Simulation summary

With r2SCAN, we obtain for Ni2Fe2Zr7HfAs4 (space group Cm) an average distance d_avg from Zr to the 7 nearest atoms of 2.796 Å and an average distance d_avg from Hf to the 7 nearest atoms of 2.804 Å.
Calculations on a neutral missing Nb atom (Va(Nb)) (next to 4 Nb and 12 V) in V8Nb3Zr (space group P3m1) (36-atom supercell, referenced to the pure elements) with HSE06 (remark: doubtful: it includes the strain energy of another functional's geometry) yield an E_f of 5.79 eV.